| Crystal | Symmetry | System | Method | Remark | Result |
|---|---|---|---|---|---|
| gaseous ZrF4(NMe3) | - | name: tetrafluoro(trimethylamine)zirconium | G0W0@ωB97X-D3(BJ)//ωB97X-D3(BJ) | not checked against measurements | binding energy of the occupied level numbered 7 from the HOMO, degenerate sets counted once 14.8 eV; binding energy of the occupied level numbered 8 from the HOMO, degenerate sets counted once 14.9 eV; binding energy of the occupied level numbered 9 from the HOMO, degenerate sets counted once 15.3 eV; binding energy of the occupied level numbered 10 from the HOMO, degenerate sets counted once 15.5 eV; binding energy of the occupied level numbered 11 from the HOMO, degenerate sets counted once 15.6 eV; binding energy of the occupied level numbered 12 from the HOMO, degenerate sets counted once 17.1 eV |
| freestanding (001)-oriented ZrO2 thin film 6 cation layers thick, cut from the ferroelectric orthorhombic Pca2_1 phase | - | polar axis c, 1×2 cell, with 2 × (OH⁻ added on the positive face and H⁺ added on the negative face), doped with 1 Be for Zr and 1 O vacancy per 53 Å² cell, dopants in the outermost cation layer at the polarization's positive face | LDA on r²SCAN+rVV10 geometries | not checked against measurements; includes a lasting rearrangement of the host | energy of solution per Be ion, wurtzite BeO taken up, monoclinic ZrO2 given off 0.994 eV per Be |
| alpha-quartz O2Si | P3221 | nearest-neighbor S_O–S_O pair, charge +1, spin 1/2, about C2 symmetry, nucleus: Si with 3 O at 1.59 to 1.60 Å and 1 S at 2.13 Å, 2.13 Å from the atom with the most spin, mean of 2 alike | r²SCAN on HSE06 geometries | - | site spin magnetisation (Voronoi-cell integration) -0.001 electrons |
| an extra Pd atom in amorphous W2C | - | relaxed from the largest voids, mean over sites | DFT-r2SCAN | this method missed its lab check; a learned potential made the glass; the glass settled further at some sites; single hops understate the barrier to diffusion | minimum single-hop barrier 2.03 eV |
| bare Ge(100) p(2×2) surface with tilted dimers | - | Si atom (in Cl3Si; bonded to 3 Cl, and to Ge of the surface; one of 2 alike) of the adsorbed product of the step Si2Cl6 → SiCl3* + SiCl3* (SiCl3 = trichlorosilyl), coverage 0.78 per nm² | r²SCAN on r²SCAN+rVV10 geometries | the product may have lower forms | Si Bader charge (ground state) 2.15 e; Si Bader charge (core-hole state, incl. hole charge) 1.53 e; change in adsorbate Bader electron population from the ground state to the core-hole state (overestimates electron transfer) 0.61; highest minus lowest initial-state Si 2p3/2 core-level shift (CLS) among like atoms 0.17 eV |
| hydroxylated (0001) surface of α-Al2O3 with a bridging OH density of 15.3 nm⁻² | - | Cl atom (in Cl2Sb; bonded to Sb; accepting an H bond from O; one of 2 alike) of the adsorbed product of the step O-H* + SbCl3 → O-SbCl2* + HCl, coverage 0.73 per nm² | r²SCAN+rVV10 | the product may have lower forms | Cl–Sb bond length 2.47 Å; H···A hydrogen-bond length (accepted from O) 2.29 Å; Δz above the uppermost heavy atom of the adsorbate-free surface 2.7 Å |
| crystalline InGaZnO4 (R3m) containing 7.7×10²⁰ cm⁻³ of substitutional B on 6.25% of the Ga positions | - | crystal with Ga and Zn in separate layers, periodic array of neutral dopants, at the undoped r2SCAN lattice, site symmetry m | DFT-r2SCAN | not checked against measurements | average B nearest-neighbor distance 1.882 Å; min. NN distance of B 1.478 Å; length of the longest bond between boron and its nearest neighbours 3.286 Å; B off-center displacement 0.46 Å; average first-shell distance around the replaced atom in the undoped lattice 1.932 Å; average relative lattice constant change expected on relaxing the supercell -0.296 % |
| aqueous-phase [Au(C3H3O4)(H2O)] | - | linear, singlet, ligand bound by 1 carboxyl O, protonated at carboxyl O; ligand, in any protonation state: malonate | ωB97M-V/SMD//B3LYP-D4 with no outer waters | - | Au-O(carboxyl) bond order (Wiberg) 0.38; WBI(Au–OH₂) 0.29 |
| the gas-phase ligand exchange Hf(N(CH3)2)4 + BCl3 → Hf(N(CH3)2)3Cl + BCl2N(CH3)2 | - | - | transition-state theory with Eckart tunneling on PW6B95-D3(BJ)//ωB97X-D3(BJ) | not checked against measurements; in ωB97M-V at 300 °C it's limited by collisions, so only an upper bound; overstated, as the saddle lies below the reactants | log₁₀ of the second-order rate constant (cm³ molecule⁻¹ s⁻¹) in the infinite-pressure limit at 100 °C -9.6; log₁₀ of the second-order rate constant (cm³ molecule⁻¹ s⁻¹) in the infinite-pressure limit at 200 °C -9.6; log₁₀ of the second-order rate constant (cm³ molecule⁻¹ s⁻¹) in the infinite-pressure limit at 300 °C -9.5; log₁₀ of the second-order rate constant (cm³ molecule⁻¹ s⁻¹) in the infinite-pressure limit at 400 °C -9.5 |
| Re_2 cluster supported on bare rutile TiO2(110) | - | unreacted with the surface | DFT-PBEsol | the same calculation in r2SCAN+rVV10 missed its lab check; the heaped form may be barely stable, or a saddle; depends on the slab's thickness | energy change on going from the flat-lying to the heaped or upright form 2.00 eV |
| amorphous SiOCN with 11% H (modelled as Si40O40N18C10H14) | - | reaction Si-O + HCl → Si-Cl + H-O of one molecule with one Si-O bond, at one 1.6 Å bond picked as typical, with the attacked Si bonded to 4 O, and the leaving O to 2 Si at an angle of 142° to the bond | rev-vdW-DF2 on r²SCAN+rVV10 geometries | barely checked against measurements; the glass is a bond-switching model; probably about 0.2 eV too low, to judge by coupled cluster on molecules; the attacked bond doesn't fully break | transition-state energy relative to the gas-phase molecule and pristine glass 1.54 eV; E_act with respect to the molecule's most favorable state next to the bond 1.68 eV |
| a Si vacancy near the interface of SiO2 on relaxed Si0.25Ge0.75(001) | - | 8.0 Å into the Si0.25Ge0.75 from interface 1, at a site bonded to 3 Ge + 1 Si | DFT-HSE06 | one site in one model; includes a wider rearrangement of the stack; not converged with the cell's size; this method missed its lab check | Franck–Condon (vertical) charge transition level, -1 → -2, above the Si0.25Ge0.75 valence band edge 0.55 eV; relaxation energy after the vertical transition from charge -1 to -2 0.19 eV; Franck–Condon (vertical) charge transition level, -2 → -1, above the Si0.25Ge0.75 valence band edge 0.23 eV; relaxation energy after the vertical transition from charge -2 to -1 0.13 eV; configuration-coordinate difference ΔQ between the -1 and -2 charge states 2.9 amu^½ Å |
| 4H-SiC | P63mc | Mg on Si's site next to S on C's site, 4H polytype, charge +1, spin 1/2, on the quasi-cubic site of C and the quasi-cubic site of Si, about C1 symmetry, nucleus: C with 3 Si at 1.81 to 1.84 Å and 1 Mg at 2.03 Å, 3.54 Å from the atom with the most spin | DFT-HSE06 | - | carbon-13 contact hyperfine coupling 11.8 MHz; b(¹³C) (where A∥ = a + 2b) 13.3 MHz; site spin magnetisation (Voronoi-cell integration) 0.128 electrons; s-orbital spin population in the atom's PAW sphere 0.004 electrons; site-projected net spin of p character (PAW sphere) 0.074 electrons |
| Al/Al(111), single adatom at a B-type step with alternating Al and Cu edge atoms | - | - | transition-state theory on r²SCAN+rVV10 | this method missed its lab check on barriers; the added element's arrangement is assumed | single-path rate of adatom descent at the step via the hopping mechanism at 25 °C 1.5e+08 s⁻¹; single-path rate of adatom descent at the step via the hopping mechanism at 100 °C 1.1e+09 s⁻¹; single-path rate of adatom descent at the step via the hopping mechanism at 250 °C 1.1e+10 s⁻¹; single-path rate of adatom descent at the step via the hopping mechanism at 400 °C 3.9e+10 s⁻¹ |
| GaSb | F-43m | struck Sb lattice atom, bonded to 4 Ga, 144-atom cell at 0 K, kicked along [-0.08 -1 -0.75], 33° from pointing at a bonded neighbour, on a line that passes 0.7 Å from the Sb atom 4.3 Å ahead, one trajectory after a recoil of 17.2 eV | PBEsol on r²SCAN geometries | not checked against measurements | stored energy of the relaxed damage 2.85 eV |
| one additional Cl atom incorporated in an amorphous W4N matrix | - | mean over cells, most stable site half filled in equilibrium with ideal Cl2 gas | RPBE on rescaled r²SCAN geometries | not checked against measurements; a most stable site has a host atom moved to another place, and a lower one may have been missed; a learned potential made the glass | base-10 logarithm of the gas pressure in bar at 25 °C 52.6; base-10 logarithm of the gas pressure in bar at 100 °C 44.0; base-10 logarithm of the gas pressure in bar at 400 °C 28.6 |